Computed values

[rVV10] C18H8N4O2 in P21/c: calculated bandgap energy = 1.29 eV